{"formula": "ZnMg4CdO6", "sg": "#8", "xc": "r2SCAN", "enthalpy of mixing ΔH_mix from the Cm end members CdZn5O6 and CdMg5O6 [meV/atom]": -1.869}